Task: estimate the DFT (PBEsol) result for a (101)-oriented PtAu surface (P4/nmm) (slab thickness = 10.6 Å).
Answer: density of electronic states g(E) within roughly 0.2 eV on either side of the Fermi level 0.833 states/eV per atom

Task: estimate the r2SCAN meta-GGA result for a (010)-oriented Ti$_{2}$Ni surface (Cmcm) (slab thickness = 8.6 Å).
Answer: density of electronic states g(E) within roughly 0.2 eV on either side of the Fermi level 1.235 states/eV per atom

Task: estimate the DFT (PBEsol) result for the (110) surface of Pd3Te2 (Cmcm) (7.4 Å film).
Answer: density of electronic states g(E) within roughly 0.2 eV on either side of the Fermi level 0.423 states/eV per atom

Task: estimate the r2SCAN meta-GGA result for a (0001)-oriented Ag$_{2}$Cu$_{5}$ surface (R-3m) (slab thickness = 14.8 Å).
Answer: density of electronic states g(E) within roughly 0.2 eV on either side of the Fermi level 0.291 states/eV per atom

Task: estimate the vdW-DF3-opt1 result for the (101) surface of Ti5Te4 (I4/m) (6.9 Å film).
Answer: density of electronic states g(E) within roughly 0.2 eV on either side of the Fermi level 1.103 states/eV per atom

Q: What does HSE06 hybrid DFT give for a (110)-oriented La$_{5}$RuSe$_{4}$ surface (I4/m) (slab thickness = 13.4 Å)?
A: The density of electronic states g(E) within roughly 0.2 eV on either side of the Fermi level is 0.347 states/eV per atom.

Q: What does DFT-LDA give for a (001) film of HfCrP (about 8 Å thick, with Fe for the outermost Hf)?
A: The density of electronic states g(E) within roughly 0.2 eV on either side of the Fermi level is 0.868 states/eV per atom and the largest local magnetic moment (spin contribution) is 0.000 Bohr magnetons.

Q: What does OFR2 give for Ca$_{4}$Pt$_{3}$ (R-3m)?
A: The density of electronic states g(E) within roughly 0.2 eV on either side of the Fermi level is 0.359 states/eV per atom.

Task: estimate the r2SCAN+rVV10 result for HfTaSi (I4/mmm).
Answer: density of electronic states g(E) within roughly 0.2 eV on either side of the Fermi level 0.390 states/eV per atom

Task: estimate the r2SCAN meta-GGA result for the (0001) surface of Fe6Ga (R-3m) (5.7 Å film).
Answer: density of electronic states g(E) within roughly 0.2 eV on either side of the Fermi level 0.754 states/eV per atom, spin polarisation near the Fermi level -61.03 % and largest local magnetic moment (spin contribution) 3.216 Bohr magnetons

Task: estimate the r2SCAN meta-GGA result for a film with its surfaces parallel to the (110) planes of Ba$_{3}$Ag$_{5}$ (≈9 Å thick, Ba → Sr substitution at the outermost Ba sites).
Answer: density of electronic states g(E) within roughly 0.2 eV on either side of the Fermi level 0.503 states/eV per atom

Q: What does HSE06 hybrid DFT give for a film with its surfaces parallel to the (110) planes of Ca$_{4}$Al$_{2}$N (~8 Å thick, indexed on the ordered crystal's axes, outermost Ca replaced by Sr)?
A: The density of electronic states g(E) within roughly 0.2 eV on either side of the Fermi level is 0.310 states/eV per atom.

Q: What does r2SCAN meta-GGA give for Mn$_{2}$VS$_{4}$ (C2/m)?
A: The density of electronic states g(E) within roughly 0.2 eV on either side of the Fermi level is 0.389 states/eV per atom, the spin polarisation near the Fermi level is 99.97 % and the largest local magnetic moment (spin contribution) is 4.157 Bohr magnetons.

Q: What does HSE06 hybrid DFT give for a (110)-oriented Au$_{8}$Ag$_{3}$Ga$_{2}$ surface (Cmmm) (slab thickness = 13.9 Å)?
A: The density of electronic states g(E) within roughly 0.2 eV on either side of the Fermi level is 0.225 states/eV per atom.

Q: What does HSE06 hybrid DFT give for a (010)-oriented CoAl$_{2}$Si$_{2}$ surface (C2/m) (slab thickness = 5.5 Å)?
A: The density of electronic states g(E) within roughly 0.2 eV on either side of the Fermi level is 0.274 states/eV per atom.

Task: estimate the r2SCAN+SOC result for the (100) surface of Pd3Au (I4/mmm) (5.9 Å film).
Answer: density of electronic states g(E) within roughly 0.2 eV on either side of the Fermi level 1.576 states/eV per atom